Calculated properties

formula & space group & system & method & remark & result \\
\hline
KAsF6 & R-3 & - & r²SCAN & - & net spin moment 0.00 μB/atom \\
Ir2 Nb3 Pt6 W1 & Pmm2 & (113) face & r²SCAN & - & surface energy 2.51 J/m^2 \\
B3 Mo3 Ni1 & Cmcm & (001) face, no spin & r²SCAN & - & surface energy 3.35 J/m^2 \\
Cu1 Na1 Se1 Sn1 Te1 & Pnma & - & r²SCAN & - & ΔH$_f$ -0.53 eV atom⁻¹ \\
Ba2 K2 O6 & C2/m & - & HSEsol & - & calculated bandgap 4.18 eV \\
Cs2 Se2 & Pbam & - & r²SCAN+rVV10 & - & D$_{calc}$ 4.75 g cm⁻³; E$_{compound}$ − E$_{competing}$ phases -47 meV atom⁻¹; energy of cohesion 2.92 eV atom⁻¹ \\
D019 MoIr$_3$ & - & - & r²SCAN & - & D$_{calc}$ 19.43 g cm⁻³; E$_{compound}$ − E$_{competing}$ phases -68 meV atom⁻¹; energy of cohesion 7.09 eV atom⁻¹; total density of states (TDOS) at E$_F$ 0.53 per eV per atom \\
Cs2 Ni1 Te2 & Cmmm & (110) face, no spin & r²SCAN+rVV10 & - & surface energy 0.30 J/m^2 \\
Al2 As4 Hg1 Si1 & I$\bar{4}$ & (211) face & r²SCAN+rVV10 & - & surface energy 0.83 J/m^2 \\
Hf5 In4 Rh2 & Pbam & - & r²SCAN & - & calculated bandgap 0.00 eV \\
Ba1 Hg1 Ni2 Pt6 Si8 & P1 & - & GGA-PBEsol & - & ΔH$_f$ -0.66 eV atom⁻¹ \\
cubic perovskite SrNbO$_3$ & - & temperature: 1600 & PET-MAD corrected by r²SCAN, by heating in classical dynamics & - & onset temperature of the first change in average crystal symmetry in MD heating runs using a DFT-corrected machine-learning potential 150 K \\
Nb4 S4 V1 & C2/m & - & r²SCAN & - & cell volume per atom 17.0 Å^3/atom \\
Co5 Ga2 La2 & R$\bar{3}$m & - & r²SCAN & - & calculated bandgap 0.00 eV \\
Zr3Nb2MnGe3 & Pmmn & - & r²SCAN & - & ΔH$_f$ -0.70 eV atom⁻¹ \\
Au1 C1 Zr2 & P6$_3$/mmc & - & r²SCAN & - & D$_{calc}$ 9.56 g cm⁻³; E$_{compound}$ − E$_{competing}$ phases 76 meV atom⁻¹; energy of cohesion 6.36 eV atom⁻¹; total density of states (TDOS) at E$_F$ 0.87 per eV per atom \\
ordered Mg$_{0.3}$Zn$_{0.7}$F$_2$ & Cmmm & (100) face & r²SCAN & - & ionization potential 8.66 eV \\
Au5 B2 Pt10 & P31m & - & r²SCAN & - & D$_{calc}$ 19.13 g cm⁻³; E$_{compound}$ − E$_{competing}$ phases 31 meV atom⁻¹; energy of cohesion 5.17 eV atom⁻¹; total density of states (TDOS) at E$_F$ 0.39 per eV per atom \\
beta-NaFeO2-type cadmium germanium nitride & - & - & r²SCANh & - & cell volume per atom 13.0 Å^3/atom \\
Cu2 Li1 Nd5 O42 S6 Ta1 Te6 & P1 & - & r²SCAN+U & 4f levels left out & calculated smallest valence-to-conduction band separation at the same k-point 0.61 eV \\
Hg4 N7 Ti8 & P$\bar{3}$m1 & - & r²SCAN & - & ΔH$_f$ -1.43 eV atom⁻¹ \\
Fe7Pd3 & C2/m & transition: Curie & r²SCAN linear response, Monte Carlo & - & T$_C$ from linear-response J$_{ij}$ 1479 K \\
Li4Ca2MgSi2N6 & C2/m & - & r²SCAN & - & net spin moment 0.00 μB/atom \\
BiMg16ScO19 & P21/m & - & r²SCAN+U & - & cell volume per atom 10.4 Å^3/atom \\